[r2SCAN+U+rVV10] K2MoBr2Cl4 [I4/m]: calculated minimum direct band gap = 1.31 eV
[r²SCAN] Th2Co9Ni8 [R-3m]: atomic volume = 12.8 A^3/atom
[HSE06] monoclinic NaNiO2: E_g^HSE06 = 1.96 eV
[PBE] TlFeF4 [I41/a]: maximum local magnetic moment = 3.68 μ_B, J_s = 0.00 T, energy by which FM order is favored over the best competing order = -3 meV per magnetic atom